Computed values

1. the reaction cyclo[C(CHCH3)CHCHCHCH]* → cyclo[C(CCH3)CHCHCHCH]* + H* on Co/Si-terminated CoSi2(110): r2SCAN+rVV10//rev-vdW-DF2 (remark: the same calculation in rev-vdW-DF2 missed its lab check) reaction barrier measured from the adsorbed reactant 1.05 eV, energy of the activated complex relative to the reactant in the gas phase -1.54 eV
2. surface dissociation step Hf(NH3)F* + * → Hf(NH2)F* + H* on Hf/N-terminated HfN(100): harmonic transition-state theory on r2SCAN+rVV10//rev-vdW-DF2 (remark: the same calculation in rev-vdW-DF2 missed its lab check on barriers; the barrier may be too low, as DFT didn't follow the whole path) log10 of the forward rate coefficient in s⁻¹ at 200 °C 12.4, log10 of the forward rate coefficient in s⁻¹ at 300 °C 12.4, log10 of the forward rate coefficient in s⁻¹ at 400 °C 12.4, 300 °C reverse rate constant per site at unit coverages, log10(k/s⁻¹) -6.0
3. wurtzite CdS (space group P63mc), K on Cd's site: r2SCAN+rVV10 no. of unpaired electrons for defect charge +1 0.0, no. of unpaired electrons for defect charge 0 1, no. of unpaired electrons for defect charge -1 0.0
4. dangling bond on an In atom bonded to two P and one O, close to the interface of In-terminated InP(001) with Al2O3, 0.4 Å into the InP from interface 2, the lower cation-terminated (001) face of InP against Al2O3, total charge +1, reaction: In-H + H on an anion → bare In + H2: DFT-HSE06 (remark: one path at one site in one model; not checked against measurements) ΔE of the initial state vs. lone neutral DB, free H2 and one hole at E_VBM(InP) -1.94 eV, E_TS relative to isolated DB⁰ + H2(g) + h⁺ at the InP VBM -1.18 eV
5. amorphous Al2O3 on an amorphous InGaZn4O7 substrate, Al atom (bonded to 4 O at 1.69 to 1.95 Å; 3.2 Å from the defect's centre; 0.3 Å into the amorphous InGaZn4O7 from the interface) at an O vacancy (charge 0; 1.0 Å into the amorphous InGaZn4O7 from the interface) in a stack: r2SCAN ΔSCF on HSE06 geometries (remark: atoms' shifts narrowly missed their lab check; one small model of the interface; includes a wider rearrangement of the stack; atoms move off their sites; the frozen core made Al's shifts 12% off in test molecules; includes this model's interface dipole) Al 2p binding energy shift relative to the average inside the defect-free amorphous Al2O3 0.20 eV
6. pristine NiSi(010) in the Pnma setting with b as the smallest lattice parameter, surface Ni atom (bonded to 5 Si, and to Cl and Nb of the adsorbate; 0.3 Å above the adsorbate-free surface's top heavy atom) beside reacted NbCl5 (split into Cl3Nb (on Ni and Si), Cl (on Si) and Cl (on Ni and Si)), adsorption density 0.89 nm⁻²: r2SCAN on r2SCAN+rVV10 geometries (remark: the thin slab distorts; the surface is metastable, as it has a lower form; other products may be lower) net Bader charge of the nickel atom in the ground state -0.21 e, final-state Bader charge of Ni, including the core-hole charge 0.12 e
7. cubic zinc selenide, H_i center, charge -1, C2v symmetry, local vibrational mode: the highest of 3, an asymmetric Zn-H-Zn stretch: HSE06 at r2SCAN's lattice (remark: the structure may be metastable in r2SCAN) harmonic wavenumber for a supercell of 64 lattice sites with single-k-point sampling 1327 1/cm
8. CHNH2* → CNH2* + H* on Al/Cu-terminated η2-CuAl(001) (axes b < c < a): r2SCAN+rVV10//rev-vdW-DF2 (remark: the same calculation in rev-vdW-DF2 missed its lab check) reaction barrier measured from the adsorbed reactant 1.63 eV
9. otherwise adsorbate-free Si(001) 2×1 surface with one P atom in the subsurface directly under the adsorption site, reaction SiH2Cl* → SiH2* + Cl* (decomposition of an adsorbed fragment; the group's Cl moves to a surface Si atom that is three or more bonds from its site, and its Si atom bonds to a surface Si atom that is two bonds from its site) at the two atoms of one dimer (Si-SiH2Cl and Si-Cl), periodic surface cell, 2.36 nm²: RPBE//r2SCAN+rVV10 (remark: not checked against measurements; the reference surface relaxed to a lower form) reaction energy -0.78 eV
10. Mo at the Cu(111)/N-terminated wurtzite AlN(000-1) coincidence interface, one impurity atom per 0.72 nm², near-coincidence match of 13:9 surface cells, in-plane rotation 13.9°, misfit accommodated by straining AlN -2.2% and -2.2%: DFT-r2SCAN (remark: not checked against measurements; an idealized interface, with no sites tried inside the AlN; the cell's two interfaces act on each other across the thin layer; the fracture surfaces are metastable; the conductor would break within itself first; includes a transfer of charge that parted faces wouldn't have) E_seg^FS, solute from a bulk substitutional site in Cu to the AlN fracture surface (negative = binding) -3.87 eV
11. rutile GeO2 (space group P42/mnm), K on Ge's site: r2SCAN with HSE06 band edges + a polaron self-interaction correction (remark: the host's gap may be too narrow; the carriers probably lie mostly on the host's atoms) trap level E_t − E_v (2-/3-) 2.37 eV, trap depth E_c − E_t (2-/3-) 1.39 eV
12. unsaturated bond on a Ga atom bonded to three N atoms, close to the interface of SiO2 on the polar faces of Al0.25Ga0.75N, 0.6 Å into the Al0.25Ga0.75N from interface 1, the metal face, (0001), of Al0.25Ga0.75N against SiO2, total charge 0, reaction: among the atoms of Ga-H + HF, a step that breaks Ga-H and O-H and forms Al-F, Ga-O, Ga-O and H-H: DFT-HSE06 (remark: one path at one site in one model; may include a change elsewhere in the stack; not checked against measurements) energy of reaction (final minus initial state) 0.60 eV
13. Co/ML-WS2 (single adatom) at 3% biaxial tension: transition-state theory on r2SCAN+rVV10 (remark: this method missed its lab check on barriers) hopping rate per path in the easiest direction at 25 °C 0.45 s⁻¹, hopping rate per path in the easiest direction at 100 °C 180 s⁻¹, hopping rate per path in the easiest direction at 250 °C 170000 s⁻¹, hopping rate per path in the easiest direction at 400 °C 7.7e+06 s⁻¹
14. metal–ferroelectric–metal stack (P4mm KNbO3 (001) film, RuAl (001) electrodes with Ru termination, short-circuited), thickness 16 cation planes, NbO2 at the lower interface and KO at the upper, CsCl-type RuAl electrodes at the film's in-plane lattice constant, abrupt interfaces, one domain: LDA on r2SCAN+rVV10 geometries (remark: not checked against measurements; the electrode is strained by up to 5.8%; sensitive to the k-mesh; carriers spilled into the film in r2SCAN+rVV10, so barriers and fields reflect a pinned band edge, not the interface) ferroelectric modulation of the two-interface mean electron barrier (P↑ minus P↓) 0.18 eV
15. gaseous MnMe(CO)4, name: tetracarbonyl(methyl)manganese: G0W0@ωB97X-D3(BJ)//ωB97X-D3(BJ) (remark: not checked against measurements) binding energy of occupied level 7, counted from the highest, with levels of like energy grouped 14.7 eV, binding energy of occupied level 8, counted from the highest, with levels of like energy grouped 14.8 eV, binding energy of occupied level 9, counted from the highest, with levels of like energy grouped 14.8 eV, binding energy of occupied level 10, counted from the highest, with levels of like energy grouped 15.7 eV, binding energy of occupied level 11, counted from the highest, with levels of like energy grouped 16.1 eV, binding energy of occupied level 12, counted from the highest, with levels of like energy grouped 16.4 eV
16. a-InGaZnO (In:Ga:Zn = 1:1:4), O atom (neighbours Ga at 1.94 Å (which has 4 O), Zn at 1.97 Å (4 O), Zn at 2.06 Å (4 O), Zn at 2.13 Å (4 O); 2.93 Å from the defect) at an O vacancy holding one H (charge +1; as H on metal; the missing O was bonded to 1 Ga and 2 Zn; nearest metals Ga at 1.8 Å, Zn at 2.1 Å, Zn at 2.8 Å, Zn at 3.2 Å and Zn at 3.3 Å): HSE06 ΔSCF on r2SCAN geometries (remark: not checked against measurements; a learned potential made the glass; without the cell's charged background, about 0.2 eV higher per unit of positive charge) O 1s XPS binding energy shift vs. the mean over O atoms in the defect-free film 0.42 eV
17. shorted PbZr0.5Ti0.5O3-based FeCAP (P4mm phase, (001) orientation) with Al(001) electrodes, 16 cation planes thick, ending in (Zr,Ti)O2 below and PbO above, ordered alloy, fcc Al strained to fit the film, abrupt single-domain model: r2SCAN+rVV10 (remark: not checked against measurements; an electrode reconstructed; carriers spilled into the film in r2SCAN+rVV10, so barriers and fields reflect a pinned band edge, not the interface; such voltages were far off in lab checks, mostly with the wrong sign) built-in potential V_bi (n-type Schottky barrier at the top electrode minus that at the bottom, at D = 0) 0.80 V
18. Si-Ge bond oxidation by H2O2 + HF in water (SiGe, cluster model Si(GeH3)2(OH)-GeH3), 3 extra explicit H2O, preassociated etchant at 1 mol/L, multistep oxidation: r2SCAN-D4/SMD//B3LYP-D4 (remark: this method missed its lab check) G_rel of the reactant complex (RC) at 25 °C, with the infinitely separated reactants set to zero 14.8 kJ mol⁻¹, Gibbs activation energy ΔG‡ of TS1 measured from the separate reactants (2 H transfers with formation of the Si-O bond, 25 °C) 80.0 kJ mol⁻¹, free energy of the adduct intermediate relative to the isolated reactants at 25 °C 46.9 kJ mol⁻¹, free energy of the product complex with respect to the isolated reactants at 25 °C -431.4 kJ mol⁻¹
19. fully CH3-functionalized Si(111), one CH3 per top-layer atom, Cl atom (in ClF, which has no bond to the surface; bonded to F) of reacted ClF3 (split into ClF (with no bond to the surface), CH3F (with CH3 from the slab, with no bond to the surface) and F (on Si)), adsorption density 0.87 nm⁻²: r2SCAN on r2SCAN+rVV10 geometries (remark: other products may be lower) net Bader charge of the chlorine atom in the ground state 0.38 e
20. cubic ruthenium aluminide (RuAl) (space group Pm-3m, cubic), Br interstitial migration, highest-lying saddle configuration for diffusion in 3D, bromine neighboured by 4 Ru and 4 Al, host ruthenium dislodged from lattice sites: DFT-r2SCAN partial charge on bromine from Bader analysis -0.83 e, Bader atomic volume of bromine 16.6 Å3
21. zircon-type hafnium silicate, (H_i–B_Si) defect complex, charge -1, spin 1/2, about C1 symmetry, nucleus: Si with 4 O at 1.65 to 1.69 Å, 2.49 Å from the atom with the most spin: PBEsol on HSE06 geometries (remark: this charge is never the stable one) spin density integrated over the atom's Voronoi cell 0.137 electrons
22. β-Si3N4(0001) covered with OH (6.0 nm⁻²) and NH (6.0 nm⁻²), band of the Si-O stretch of OH bonded to Si (3 modes per cell) at the reacting site after the step O-H* + Hf(NMe2)4 → O-Hf(NMe2)3* + HNMe2, supercell cross-section 1.5 nm²: DFT-PBEsol (remark: not checked against measurements; the product may have lower forms; rough, from few k-points) absolute IR intensity A per cell (E ∥ surface, both directions summed) 530 km/mol
23. zinc-blende indium phosphide (space group F-43m, cubic), (P_In–N_P) defect complex, charge +1, spin 1/2, about C3v symmetry, nucleus: In with 4 P at 2.55 to 2.56 Å, 4.43 Å from the atom with the most spin, mean of 3 alike: r2SCAN on HSE06 geometries (remark: this charge is never the stable one; the isotropic part lacks core polarization; in a test radical the isotropic part was over 25% off the all-electron value) Fermi contact hyperfine parameter a of ¹¹⁵In -8.51 MHz, ¹¹⁵In dipolar hyperfine coupling T (A∥ = A_iso + 2T) -0.39 MHz
24. α-alumina (space group R-3c, rhombohedral), (N_O–Cl_O) defect complex, charge +1, spin 1/2, about C1 symmetry, nucleus: Al with 5 O at 1.87 to 1.99 Å and 1 N at 1.93 Å, 1.93 Å from the atom with the most spin: r2SCAN on HSE06 geometries e²qQ/h of ²⁷Al -4.28 MHz, spin density integrated over the atom's Voronoi cell 0.000 electrons